WSO2 (Cmmm)
functional: PET-MAD-S 1.6 (machine-learned potential)
remark: doubtful: the cell and its end members may not have kept one structure
energy relative to the composition-weighted average of WO3 and WS3 in their P6/mmm forms: 256.3 meV atom⁻¹